Calculated properties

harmonic transition-state theory on optB88-vdW//rev-vdW-DF2 predicts that the reaction MoCp2Cl2* + B* → MoCp2Cl* + BCl* on Mo(110) (remark: the same calculation in rev-vdW-DF2 missed its lab check on barriers; the barrier may be far too high, as the path may not begin at the reactant's lowest pose) has a log10 of the forward rate constant in s⁻¹ (200 °C, per site at unit coverages) of -4.0, a log10 of the forward rate constant in s⁻¹ (300 °C, per site at unit coverages) of -1.0, a log10 of the forward rate constant in s⁻¹ (400 °C, per site at unit coverages) of 1.1 and a log10 of the backward rate constant in s⁻¹ (300 °C, per site at unit coverages) of -22.7.
harmonic transition-state theory on rev-vdW-DF2 gives the reaction CH3N* → CH2N* + H* on Ru(10-15) (remark: this method missed its lab check on barriers) a log10 of the forward rate constant in s⁻¹ (200 °C) of 7.2, a log10 of the forward rate constant in s⁻¹ (300 °C) of 8.2, a log10 of the forward rate constant in s⁻¹ (400 °C) of 8.9 and a log10 of the backward rate constant in s⁻¹ (300 °C, per site at unit coverages) of 4.9.